First-principles data

[DFT (HSE06)] Y2MnMoO6 (yttrium manganese molybdenum oxide) in P21/c, start: HSE06: HSE06 band gap before the G0W0 quasiparticle correction = 1.54 eV
[r²SCAN] BeB2C2 in Pm: average volume per atom = 8 Å³ per atom
[r2SCAN+rVV10] La2ZnRhSe6 (lanthanum zinc rhodium selenide) in P1, non-spin-polarized: ρ_calc = 6.35 g/cm³, cohesion energy = 4.63 eV/atom
[r2SCAN+rVV10] AgZnGaSe3 (silver zinc gallium selenide) in Cm: calculated bandgap = 0.6 eV
[r²SCAN] Ti4O5N in I212121: heat of formation = -2.9 eV/atom
[r2SCAN+rVV10] Au2Se (gold selenide) in I41/amd, non-spin-polarized: heat of formation = 0.0 eV/atom
[r²SCAN] Mg2TaO4 (magnesium tantalum oxide) in Pmma: net spin moment = 0.0 μ_B/atom
[r²SCAN] Ag2InGe (silver indium germanide) in Cmmm: heat of formation = 0.1 eV/atom
[r²SCAN] Cm6NiSb2 in Immm: heat of formation = -0.6 eV/atom
[r²SCAN] Hf2Ag3B3 in Imm2: average volume per atom = 14 Å³ per atom
[r2SCAN+rVV10] Ba2AuSb in Fm-3m: average volume per atom = 34 Å³ per atom
[r2SCAN+U] RbCoO2 (rubidium cobalt oxide) in P-1: net spin moment = 0.3 μ_B/atom
[r2SCAN+rVV10] Y2CaPo4 in P2/c: net spin moment = 0.0 μ_B/atom
[PET-MAD, harmonic, on a structure that the potential relaxed and DFT didn't] LaW2N3 (lanthanum tungsten nitride) in P4/mmm: lowest zone-center optical phonon frequency (MLIP, imaginary shown as negative) = 59 1/cm, MLIP highest zone-center phonon frequency without the non-analytical correction = 549 1/cm, lowest vibrational wavenumber among modes that double the unit cell (machine-learned force field, negative when imaginary) = 21 1/cm, largest imaginary phonon frequency from a machine-learning potential (given as negative, 0 if none) = 0 1/cm, MLIP maximum phonon frequency = 740 1/cm, average vibrational frequency calculated with a machine-learned force field = 294 1/cm
[r2SCAN+rVV10] Bi2PN in Cmc21: calculated bandgap = 0.0 eV
[r²SCAN] HfNiH3 (hafnium nickel hydride) in Cmcm: net spin moment = 0.0 μ_B/atom